First-principles data

one P atom filling a monovacancy 3.6 Å beneath the Cu(100) surface
functional: BEEF-vdW on rescaled rev-vdW-DF2 geometries
remark: the same calculation in rev-vdW-DF2 missed its lab check on pure metals
substitutional incorporation energy (P source: gaseous PH$_{3}$ minus 3/2 H$_{2}$, Cu sink: crystalline Cu): 0.03 eV
segregation energy relative to the equivalent site 5.4 Å below the surface (negative if this site is favored): 0.04 eV

Al-doped 3C-SiC (F-43m) with 3.7% of the Si sites substituted (1.8×10²¹ cm⁻³), periodic dopants in charge state q = 0, undoped lattice parameters from r2SCAN, w/o SOC
functional: LAK on r²SCAN geometries
remark: not checked against measurements
shift of the lowest VBM sublevel (doped − undoped): -0.440 eV
spectral weight of the lowest VBM-derived level: 12 %
doping-induced shift of the second-lowest VBM-derived level: 0.136 eV
spectral weight of the second-lowest sublevel of the split valence band edge: 87 %

O vacancy close to the o-Hf$_{0.5}$Zr$_{0.5}$O$_{2}$(100)/a-SiO$_{2}$ heterointerface, 1.8 Å from interface 1 on the o-Hf$_{0.5}$Zr$_{0.5}$O$_{2}$ side, site with 2 Hf and 1 Zr neighbours
functional: TASK
remark: one site in one model; the same calculation in HSE06 missed its lab check
U_eff = E(q+1) + E(q−1) − 2E(q) at q = 0: 1.38 eV
U_eff = E(q+1) + E(q−1) − 2E(q) at q = -1: -0.25 eV

gas-phase reaction SiCl3(CH2CH2CH3) + Si(O)(OSiH3)3 → SiCl3(CH2CHCH3) + Si(OH)(OSiH3)3, second reactant: a molecular model of a non-bridging oxygen, which is an Si-O radical; surface modeled: silica
functional: ωB97X-D3(BJ)
reaction entropy ΔS$_{r}$ (298 K, 1 bar): 18.4 J/(mol K)
zero-point energy correction to the reaction enthalpy: -8.1 kJ/mol

amorphous SiO$_{2}$ with 4.1 OH/nm², reaction OctPO3H2 → C8H18O3P* + H* (by O-H scission, opening one of the surface's Si-O bonds; OctPO3H2 = octylphosphonic acid), 2.90 nm² supercell
functional: optB88-vdW//r²SCAN+rVV10
remark: not checked against measurements; one patch of a glass that a learned potential made; the slab has a lower form
energy change of reaction from isolated reactants to adsorbed products: -2.05 eV

bare (0001) face of beta-Si$_{3}$N$_{4}$, F atom (bonded to Si of the surface; one of 2 alike) of reacted WF6 (split into F4W (on N and Si) and 2 × F (on Si)), surface concentration Γ = 0.67 nm⁻²
functional: PBEsol ΔSCF on r²SCAN+rVV10 geometries
remark: its lab check passed, but had no case like this; the surface is metastable, as it has a lower form; other products may be lower
fluorine 1s ionisation energy referred to the adsorbate-free surface's vacuum level after calibration against a single measured line: 691.70 eV

4H-SiC in No. 186, N$_\text{i}$ defect, 4H polytype, charge 0, spin 1/2, about Cs symmetry, nucleus: N with 1 C at 1.37 Å and 2 Si at 1.69 to 1.71 Å, part of the defect, 1.37 Å from the atom with the most spin
functional: PBEsol on HSE06 geometries
isotropic ¹⁴N hfcc: -2.28 MHz
¹⁴N dipolar HFCC A$_{dip}$ (A∥ = A$_{iso}$ + 2A_dip): 4.39 MHz
quadrupolar coupling constant C$_{Q}$ for nitrogen-14: -3.07 MHz
integrated spin magnetization in the atom's Voronoi volume: 0.077 electrons

amorphous InGaZnO4, Ga atom (bonded to 4 O; 3.48 Å from the defect) at interstitial H (charge -1; as H on metal; nearest metals Ga at 1.5 Å, Zn at 2.3 Å, Ga at 2.5 Å, Ga at 2.9 Å and Zn at 3.0 Å)
functional: LAK on r²SCAN geometries
remark: such values missed their lab check; a learned potential made the glass; the structure isn't a minimum in HSE06; usually not the lowest form at this charge
C_Q(⁷¹Ga): -11.9 MHz

gaseous butanethiol (BuSH), C atom (bonded to 3 H and C), free gas-phase molecule
functional: HSE06 ΔSCF on r²SCAN+rVV10 geometries
C 1s binding energy (referenced to the vacuum level, calibrated to one measured line): 290.65 eV
C 1s core-level shift with respect to C bound to 4 H atoms in gaseous CH$_{4}$: -0.19 eV

RuCp2 adsorbed on Al-terminated RuAl(100) precovered with 14.9 Al per nm², surface cell area 1.61 nm²
functional: optB88-vdW//rev-vdW-DF2
remark: the same calculation in rev-vdW-DF2 missed its lab check on clean surfaces; the layer is metastable; it binds differently on the clean surface
adsorption energy difference from the bare surface (positive if weaker): -0.20 eV

Σ5 (210)[001] symmetric tilt grain boundary in fluorite CoSi2
functional: r²SCAN
remark: a lower structure may exist
shortest Co–Co interatomic distance: 2.56 Å
min. Co-Si interatomic distance, d$_{min}$: 2.20 Å
shortest Si–Si interatomic distance: 2.38 Å

Ir in No. 225, Ir-site Pd at the energy barrier top for 1/6[11$\bar{2}$] shear on (111)
functional: RPBE on r²SCAN geometries
remark: not checked against measurements
E$_{seg}$ at the site nearest the fault plane, negative for binding: -0.199 eV

carbon incorporated at one Si lattice site 4.6 Å beneath the NiSi$_{2}$(111) surface (Si-terminated), off-site relaxation of C
functional: BEEF-vdW on rescaled rev-vdW-DF2 geometries
remark: the same calculation in rev-vdW-DF2 missed its lab check on pure metals; a whole plane shifted sideways, so it may depend on the slab's size
energy cost of replacing one silicon atom by carbon, relative to gaseous CH$_{4}$ less 2 H$_{2}$ and to solid silicon: 4.87 eV

reaction RuCp(CO)* → Ru(Cp)* + CO* on Ru(10-15)
functional: harmonic transition-state theory on r²SCAN+rVV10//rev-vdW-DF2
remark: the same calculation in rev-vdW-DF2 missed its lab check on barriers
decadic logarithm of the forward rate coefficient in s⁻¹ at 200 °C: 10.2
decadic logarithm of the forward rate coefficient in s⁻¹ at 300 °C: 10.7
decadic logarithm of the forward rate coefficient in s⁻¹ at 400 °C: 11.1
lg(k$_{rev}$/s⁻¹) at 300 °C, site-normalised, unit coverages: 9.0

amorphous In-Ga-Zn oxide (In:Ga:Zn = 3:1:1), O atom (bonded to 3 In and 1 Zn at 2.02 to 2.61 Å), defect-free, quenched sample 4
functional: HSE06 on r²SCAN geometries
remark: such values missed their lab check; a learned potential made the glass
oxygen-17 quadrupolar coupling C_Q: 3.32 MHz

a-InGaO (In:Ga = 2:1), Ga atom (bonded to 5 O; 2.41 Å from the defect) at interstitial H (charge -1; as a hydroxyl; nearest metals Ga at 2.4 Å, In at 2.5 Å, Ga at 2.6 Å, In at 2.6 Å and In at 2.7 Å)
functional: HSE06 on r²SCAN geometries
remark: such values missed their lab check; a learned potential made the glass; metals trap two of the electrons, and in HSE06 such forms are almost never as stable as charge +1
C_Q(⁷¹Ga): 28.8 MHz

gas-phase dissociative electron attachment e⁻ + GaH(NMe2) → Ga(NMe2) + H⁻
functional: r²SCAN-D4//ωB97X-D3(BJ)
remark: not checked against measurements
thermochemical threshold at 0 K: 0.77 eV

a shorted capacitor of polar (Pca21) Hf0.5Zr0.5O2 (001) between Ni(001) electrodes, 8 cation planes thick, ordered alloy, fcc Ni strained to fit the film, abrupt single-domain model, polarization counted from cubic fluorite
functional: PBEsol on r²SCAN+rVV10 geometries
remark: the same calculation in r2SCAN+rVV10 missed its lab check; includes any change in the interface's bonding
Δφ$_{Bn}$ on switching P from pointing toward the electrode to pointing away from it: -0.16 eV

single N-for-O substitution in an amorphous oxide with cation composition In:Ga:Zn = 1:1:2, O site, d(O–Ga) = 1.80, 1.88 Å and d(O–Zn) = 1.96 Å in the pristine structure, E$_{F}$ = E$_{CBM}$, chemical potentials from ½N$_{2}$ and ½O$_{2}$
functional: r²SCAN
remark: a learned potential made the glass; not checked against measurements, and a related check on crystals missed; a single hole may be bound too weakly; one site in one model
formation energy at charge 0: 4.22 eV

a 4-atom Co cluster on bare ZrN(100), lowest heaped or upright form
functional: r²SCAN+rVV10
r$_{min}$(Co-Co) within the cluster: 2.22 Å
distance to the nearest surface N atom: 1.88 Å
net Bader charge of the cluster: -0.86 e
net spin magnetisation of the cluster by Hirshfeld partitioning: 6.9 μB
cluster adhesion energy referenced to the unrelaxed gas-phase cluster in its supported shape (positive means bound): 7.57 eV

bcc Mo(110) roughened by a half-monolayer strip of its own atoms between two straight steps, steps about 12.9 Å apart, 70 Å² surface cell
functional: LAK + Boltzmann transport
remark: the same calculation in r2SCAN missed its lab check
fraction of drift momentum lost in surface scattering, 1 - p (0 if specular): 0.523
surface-scattering contribution to the resistivity–thickness product per surface, thick-film limit, averaged over current directions: 5.69 μΩ cm nm
Δρ·d per surface (thick-film limit, current along [1$\bar{1}$$\bar{1}$], parallel to the steps): 3.65 μΩ cm nm
per-surface coefficient of the 1/thickness term in thick-film resistivity along [1$\bar{1}$2], across the steps: 7.70 μΩ cm nm

amorphous HfO$_{2}$ with 6.7 OH/nm², reaction [I]* + Hf(NMe2)4 → NMe2* + [I]Hf(NMe2)3 (Hf(NMe2)4 = tetrakis(dimethylamido)hafnium) at a full inhibitor layer of iodoethane (bound by EtI → C2H5* + I*; 1.7 per nm²), 10 Pa gas pressure, 1.19 nm² cell
functional: transition-state theory on rev-vdW-DF2//r²SCAN+rVV10
remark: not checked against measurements; crowded by its periodic images; from a constrained structure, not a true saddle; one patch of a glass that a learned potential made; the constraint may raise the top; with estimated vibrations
log10[k(250 °C)/s⁻¹] for the adsorbed precursor state reacting: 8.7

Si(111), with one H on each top Si atom, reaction Si-H* + SiCl4 → Si-SiCl3* + HCl (ligand exchange on a hydrogen-ended surface), 1.15 nm² cell
functional: transition-state theory on r²SCAN+rVV10
remark: not checked against measurements
log10 of the rate constant (s⁻¹) for reaction from the adsorbed state at 300 °C: -10.1
log10 of the rate constant (s⁻¹) for reaction from the adsorbed state at 400 °C: -6.7

isolated neutral B–Mg atom pair, minimum-energy electronic state among those found
functional: scalar-relativistic r²SCAN
energy of the highest occupied orbital at an internuclear distance of 0.07 Å: -7.75 eV
energy of the highest occupied orbital at an internuclear distance of 0.1 Å: -7.42 eV
energy of the highest occupied orbital at an internuclear distance of 0.125 Å: -7.29 eV
energy of the highest occupied orbital at an internuclear distance of 0.15 Å: -7.22 eV
energy of the highest occupied orbital at an internuclear distance of 0.2 Å: -7.12 eV
energy of the highest occupied orbital at an internuclear distance of 0.25 Å: -5.87 eV

V_O + F near the interface of a-Al$_{2}$O$_{3}$ on a-InGaZnO$_{4}$, 6.6 Å deep in a-InGaZnO$_{4}$, measured from interface 2
functional: r²SCAN
remark: one site in one model; a lower structure may be missing; not checked against measurements
detachment energy of fluorine as a free atom when the Fermi level lies at the valence band edge of amorphous InGaZnO$_{4}$: 3.51 eV
energy released on binding a free F atom, with the Fermi level at mid-gap of amorphous InGaZnO$_{4}$: 4.26 eV
E$_{bind}$ of F (isolated-atom reference, positive = stable against loss of the atom), E$_{F}$ at the amorphous InGaZnO$_{4}$ CBM: 5.02 eV

D022-TiGa$_{3}$ in No. 139, relaxed using the r2SCAN functional
functional: r²SCAN + Boltzmann transport with a constant mean free path
remark: not checked against measurements
transverse orbital magnetoresistance ratio averaged over three axes for field times mean free path of 100 T nm: 0.53 %
transverse orbital magnetoresistance ratio averaged over three axes for field times mean free path of 1000 T nm: 22 %
three-axis-averaged longitudinal orbital magnetoresistance at Bλ = 100 T·nm: 0.23 %
three-axis-averaged longitudinal orbital magnetoresistance at Bλ = 1000 T·nm: 9.0 %

HfO$_{2}$ in the polar orthorhombic Pca2_1 structure doped with Si at 6.25% of cation sites and containing uncompensated O vacancies at 3.12% of O sites, zero stress, one Hf$_{30}$Si$_{2}$O$_{62}$ SQS supercell, coherent switching, oxygen moving across the cation planes, Pbcm pathway
functional: LDA
remark: not checked against measurements
polarisation switching barrier: 183.8 meV per formula unit
relative energy of the reversed state (initial state = 0, dopants not redistributed): 36.7 meV per formula unit
P$_{s}$ = ΔP/2 along the c axis: 76.7 μC cm⁻²

NH$_{3}$-facilitated reaction of water with Si(SiH$_{3}$)F$_{2}$-SiH$_{3}$ (a silicon cluster model) that breaks the Si–Si bond in aqueous solution, microsolvated by 3 extra waters, 1 mol/L etchant, associative route, not the most favorable path found
functional: r²SCAN-D4/SMD//B3LYP-D4
remark: this method missed its lab check
Gibbs energy of activation at 25 °C taken as the largest increase from the reactants or any preceding minimum: 50.1 kJ/mol

aqueous-phase conversion of [Zn(H$_{2}$PO$_{4}$)(H$_{2}$O)$_{5}$]⁺ to [Zn(HPO$_{4}$)(H$_{2}$O)$_{5}$] with release of H⁺, ligand, in any protonation state: phosphate
functional: DLPNO-CCSD(T)/CBS//B3LYP-D4 plus ωB97M-V/SMD solvation with no outer waters and a literature proton hydration energy
remark: the same calculation in ωB97M-V/SMD missed its lab check; the method's mean absolute error on like measurements is 4.4 log units
pK_a at 25 °C: 5.5

gaseous Zn(NHtBu)2, name: bis(tert-butylamido)zinc
functional: binary-encounter-Bethe (BEB) theory on Hartree-Fock orbitals with an ωB97M-V threshold
remark: not checked against measurements
total electron impact ionisation cross-section at 8 eV: 0.0132 Å²
total electron impact ionisation cross-section at 10 eV: 0.471 Å²
total electron impact ionisation cross-section at 12 eV: 1.10 Å²
total electron impact ionisation cross-section at 15 eV: 3.25 Å²
total electron impact ionisation cross-section at 20 eV: 9.17 Å²
total electron impact ionisation cross-section at 30 eV: 18.2 Å²

Al$_{2}$O$_{3}$ (amorphous), reaction Al-O + H2O → Al-OH + H-O of one molecule with one Al-O bond, one representative bond, d(Al–O) = 1.78 Å, forming ∠Al–O–Al = 129° and 136°, attacked Al bound to 5 O, leaving O to 3 Al
functional: r²SCAN+rVV10
remark: a learned potential made the glass; other bonds change too; rough, as the saddle's unstable mode wasn't resolved; the attacked bond doesn't fully break; a higher saddle may lie on the way
transition-state ΔZPE with respect to the free molecule and the bare glass: 0.07 eV

c-BN, Zn$_\text{i}$ defect
functional: DD-RSH-CAM
remark: a lower state may be missing; the guest may have taken a host atom's site; this method missed its lab check
(2+/0) defect level above the top of the valence band: 3.57 eV
(2+/0) defect level below the bottom of the conduction band: 2.97 eV